Calculated properties

| Formula | Symmetry | Method | Result |
|---|---|---|---|
| TlIO4 | No. 88 | HSE06 | calculated Eg 3.18 eV |
| W5Si3-type Cr5Si3 | - | PBE | shear modulus G 135 GPa; E 338 GPa |
| C3O3N3Cl3 | No. 155 | r2SCAN+D4 | calculated minimum direct energy gap 3.65 eV |
| Mn2MoCl6 | No. 58 | r2SCAN+U | heat of formation -1.39 eV atom⁻¹ |